Calculated properties

| compound | space group | system | method | remark | result |
|---|---|---|---|---|---|
| PbO2 | I41/amd | at 300 K | r2SCAN | - | κph 4.6 W/(m K); isotopically pure κph 4.6 W/(m K); phonon thermal conductivity for a grain size of 100 nm 3.9 W/(m K); lattice component of thermal diffusivity 2.2 mm²/s; volumetric specific heat at constant volume 2.12 MJ/(m³ K); specific-heat-weighted anharmonic phonon linewidth in percent of frequency 3.6 |
| MnFe₂Sb₂P₆O₂₄ | R3̄ | - | r2SCAN+U | without LO-TO splitting | highest Γ-point phonon frequency 1242 cm-1 |
| AgAsS | Pnma | - | r2SCAN | - | vibrational free energy at 50 K 28 meV per atom; vibrational free energy at 100 K 22 meV per atom; vibrational free energy at 200 K -3 meV per atom; vibrational free energy at 298 K -39 meV per atom; vibrational free energy at 600 K -191 meV per atom; vibrational free energy at 1000 K -452 meV per atom |
| Ga₂CuAgTe₂Se₂ | C2 | - | HSE06 + spin-orbit coupling | - | intrinsic Seebeck coefficient at 600 K with DOS scattering -895 uV/K; intrinsic Seebeck coefficient at 900 K with DOS scattering -600 uV/K |